{"formula": "a free-standing (0001) film of 8 cation layers cut from α (corundum, R-3c) Al2O3", "case": "indexed on a 4.8 × 4.8 × 13.0 Å cell, with 1 × (3 O replaced by 2 N) on each face per 20 Å² cell", "xc": "r²SCAN+rVV10", "remark": "not checked against measurements; it may have no barrier to the lower form; only metastable", "average bond length d_avg of N coordinated to 5 metal atoms at the surface with higher E_vac [Å]": 1.95, "mean QTAIM charge of N coordinated by 5 cations at the surface with the higher vacuum level [e]": -2.40, "average bond length d_avg of O coordinated to 3 metal atoms at the surface with higher E_vac [Å]": 1.82, "mean QTAIM charge of O coordinated by 3 cations at the surface with the higher vacuum level [e]": -1.65}
{"formula": "substrate-free film of 12 cation planes cut parallel to (100) from a halite-type AlN crystal (Fm-3m)", "case": "nothing adsorbed on either face", "xc": "r²SCAN+rVV10", "remark": "not checked against measurements", "average bond length of 5-fold coordinated surface N [Å]": 2.02, "avg. Bader charge of surface N (CN = 5) [e]": -2.43}
{"formula": "a free-standing (100) film of 9 cation layers cut from rock salt (Fm-3m) GaN", "case": "bare", "xc": "r²SCAN+rVV10", "remark": "not checked against measurements", "average bond length of 5-fold coordinated surface N [Å]": 2.11, "avg. Bader charge of surface N (CN = 5) [e]": -1.65}